[r2SCAN + defect scattering theory] AuAl (P21/m), O at a vacancy of Au near Au on Al's site, replacing one 2e Al atom whose nearest neighbor is Au at 2.59 Å, cell with β = 92° (remark: not checked against measurements): direction-averaged residual resistivity per atomic percent in the dilute limit = 25.5 μΩ cm per at.%, dρ_0,a/dc (c → 0) = 38.1 μΩ cm per at.%, b-axis residual resistivity per atomic percent in the dilute limit = 22.5 μΩ cm per at.%, dilute-limit defect resistivity per at.% for current along c = 15.8 μΩ cm per at.%
[LAK + defect scattering theory] cubic CoSi2 (Fm-3m, #225), complex formed by a vacancy on the Co sublattice and a Nb interstitial defect (V_Co–Nb_i), in a hole beside the vacant site (remark: not checked against measurements): residual resistivity per atomic percent in the dilute limit = 20.7 μΩ cm per at.%
[LAK + defect scattering theory] trigonal Pt2Al3 (P-3m1, #164), complex formed by a vacancy on the Al sublattice and a N interstitial defect (V_Al–N_i), empty 1a site of the Al sublattice (remark: not checked against measurements; only metastable, as the same atoms are lower as a pair): direction-averaged residual resistivity per atomic percent in the dilute limit = 53.8 μΩ cm per at.%
[LAK + defect scattering theory] cubic NiSi2 (Fm-3m, #225), single additional Pt atom, on a Ni site, having kicked out the Ni atom (remark: not checked against measurements; the real crystal may never be dilute in its defects; less reliable, as a host atom has left its site): residual resistivity per atomic percent in the dilute limit = 16.8 μΩ cm per at.%
[LAK + defect scattering theory] ZrSi2 (Cmcm), interstitial O next to a vacancy of Zr (remark: not checked against measurements; another form has nearly the same energy): direction-averaged residual resistivity per atomic percent in the dilute limit = 77.7 μΩ cm per at.%
[LAK + defect scattering theory] Al3Lu (Pm-3m), added Cl atom, having taken the site of one Al, which it pushed off (remark: not checked against measurements; a host atom left its site as it relaxed): residual resistivity per atomic percent in the dilute limit = 34.5 μΩ cm per at.%
[PBEsol + defect scattering theory] orthorhombic CaSi (Cmcm, #63), complex formed by a vacancy on the Ca sublattice and a C interstitial defect (V_Ca–C_i) (remark: not checked against measurements; only metastable, as the same atoms are lower as a pair): direction-averaged residual resistivity per atomic percent in the dilute limit = 55.0 μΩ cm per at.%
[RPBE + defect scattering theory] cubic RuAl (Pm-3m, #221), P on Al's site near Al on Ru's site (remark: not checked against measurements): residual resistivity per atomic percent in the dilute limit = 9.54 μΩ cm per at.%